{"formula": "zinc-blende GaP", "sg": "#216", "case": "P-site Cl, net charge 0 e", "xc": "r²SCAN", "remark": "such values missed their lab check, which had only other elements; one k-point can split like atoms by about 0.3 eV", "Ga 2p core-electron binding energy shift ΔCEBE referenced to defect-free bulk (initial-state model, mean of 2 atoms at a distance of 2.4 Å from the defect centre) [eV]": 0.48, "Ga 2p core-electron binding energy shift ΔCEBE referenced to defect-free bulk (initial-state model, mean of 2 atoms at a distance of 2.9 Å from the defect centre) [eV]": 0.21, "P 2p core-electron binding energy shift ΔCEBE referenced to defect-free bulk (initial-state model, mean of 4 atoms at a distance of 3.4 Å from the defect centre) [eV]": 0.06, "P 2p core-electron binding energy shift ΔCEBE referenced to defect-free bulk (initial-state model, mean of 2 atoms at a distance of 3.7 Å from the defect centre) [eV]": -0.01, "Ga 2p core-electron binding energy shift ΔCEBE referenced to defect-free bulk (initial-state model, mean of 2 atoms at a distance of 3.7 Å from the defect centre) [eV]": 0.11, "P 2p core-electron binding energy shift ΔCEBE referenced to defect-free bulk (initial-state model, mean of 2 atoms at a distance of 4.0 Å from the defect centre) [eV]": 0.20}
{"formula": "hexagonal GaN", "case": "F-Mg pair (F_N–Mg_Ga), net charge -1 e", "xc": "r²SCAN", "remark": "such values missed their lab check, which had only other elements", "initial-state shift in Ga 2p core-electron binding energy (ΔCEBE) from its perfect-crystal value, for a single atom 2.3 Å from the defect center [eV]": -0.18, "initial-state Ga 2p core-level binding-energy shift relative to the perfect crystal (single atom 2.5 Å from the defect center, lower value of the 2 inequivalent sites at that distance) [eV]": -0.57, "Ga 2p BE shift vs. defect-free bulk in the initial-state approximation (single atom 2.5 Å from the defect centre, higher-valued of 2 environments at this distance) [eV]": 0.17, "initial-state shift in Ga 2p core-electron binding energy (ΔCEBE) from its perfect-crystal value, for a single atom 3.1 Å from the defect center [eV]": -0.45, "initial-state shift in Ga 2p core-electron binding energy (ΔCEBE) from its perfect-crystal value, for a single atom 3.2 Å from the defect center [eV]": -0.50, "initial-state shift in Ga 2p core-electron binding energy (ΔCEBE) from its perfect-crystal value, for a single atom 3.4 Å from the defect center [eV]": -0.53}